Computed values

Calculations on MgCdSe2 (P-4m2) (-1.5% biaxial strain in the (100) plane) with DFT (r2SCAN) (remark: without LO-TO splitting) yield a highest Γ-point phonon frequency of 315 1/cm. With PET-OMAD-S (machine-learned potential), we obtain for Y2S2Se (Immm) (+6.75% shear strain between [010] and [100]) (remark: without LO-TO splitting) a highest Γ-point phonon frequency of 303 1/cm. Calculations on Si2CSn (Fmm2) with DFT (r2SCAN) (remark: without LO-TO splitting) yield a highest Γ-point phonon frequency of 685 1/cm. Calculations on BaCuZnIn (R3m) with DFT-PBEsol (remark: without LO-TO splitting) yield a highest Γ-point phonon frequency of 186 1/cm. Calculations on SnZr3SeTe7 (Pm) with rVV10 (remark: without LO-TO splitting) yield a highest Γ-point phonon frequency of 217 1/cm. With hybrid DFT (HSE06), we obtain for PtAg3 (Pm-3m) (+2% uniaxial strain along [001], other dimensions held) (remark: without LO-TO splitting) a highest Γ-point phonon frequency of 165 1/cm. With HSE12, we obtain for δ-AuSn (P63/mmc) (remark: without LO-TO splitting) a highest Γ-point phonon frequency of 156 1/cm. With DFT-PBEsol, we obtain for BeCd6SeTe6 (R3m) (remark: without LO-TO splitting) a highest Γ-point phonon frequency of 478 1/cm. With DFT (r2SCAN), we obtain for rubidium hexafluorotantalate(V) (Fm-3m) (remark: without LO-TO splitting) a highest Γ-point phonon frequency of 693 1/cm. Calculations on Cs3Li3P2 (R-3m) (on the lattice of Cs3Li3As2) with hybrid DFT (HSE06) (remark: without LO-TO splitting) yield a highest Γ-point phonon frequency of 490 1/cm. Calculations on WN2 (Fd-3m) (+3.6% biaxial strain in the (001) plane) with DFT (r2SCAN) (remark: without LO-TO splitting) yield a highest Γ-point phonon frequency of 1212 1/cm. With hybrid DFT (HSE06), we obtain for Cu3TaS3Te (R3m) (+3.38% shear strain between [0001] and [1-100]) (remark: without LO-TO splitting) a highest Γ-point phonon frequency of 427 1/cm. With DFT-PBEsol, we obtain for Ga4AlN2As3 (R3m) (on the lattice of Ga4AlN2P3) (remark: without LO-TO splitting) a highest Γ-point phonon frequency of 732 1/cm. With PET-OMAD-S (machine-learned potential), we obtain for GeSiC (Imm2) (remark: without LO-TO splitting) a highest Γ-point phonon frequency of 693 1/cm. Calculations on RbMg4PAs2 (P4/mmm) with DFT (r2SCAN) (remark: without LO-TO splitting) yield a highest Γ-point phonon frequency of 327 1/cm. With MACE-MPA-0 (machine-learned potential), we obtain for TaNb2Au3 (P4/mmm) (remark: without LO-TO splitting) a highest Γ-point phonon frequency of 171 1/cm.